Computed values

According to MACE-MPA-0 (machine-learned potential), a neutral O interstitial (O_i) in tetragonal Ta8Zn in I4/mmm (Zn-rich case, periodic cell with 27 atoms) has a defect formation energy of -2.77 eV.
At the DFT (LDA) level, the (001) face of monoclinic In5Sn2Bi4 in P2/m (t_film = 11.0 Å) (remark: doubtful) shows a density of states within about 0.2 eV of the Fermi level of 0.476 states/eV per atom.
At the r2SCAN+SOC level, a neutral Mg-site vacancy (V_Mg) (site 2 of 3) in tetragonal Mg5Au4Ge in P4/mmm (40-site supercell) shows a density of states within about 0.4 eV of the Fermi level of 0.270 states/eV per atom.
According to optB88-vdW, the (101) face of tetragonal Sc5RhAg4 in P4/mmm (t_film = 9.7 Å) has a computed band gap of 0.00 eV.
At the DFT-r2SCAN level, orthorhombic Ga5N2P3 in Imm2 shows a computed smallest direct gap of 0.478 eV.
According to OFR2, ZrTiSi4 in P-1 has a density of states within about 0.4 eV of the Fermi level of 0.292 states/eV per atom.
According to DFT-r2SCAN, Y5Rh2Pt in Fmmm has a lattice constant a of 10.46 Å, a lattice constant b of 10.46 Å and a lattice constant c of 13.90 Å.
At the DFT-HSE06 level, P substituting for N (P_N) (next to 1 Ti and 5 Zr) in triclinic Zr3TiN4 in P-1 (1 out of 16) (remark: doubtful: it includes the strain energy of another functional's geometry) shows a substitution energy of 3.31 eV.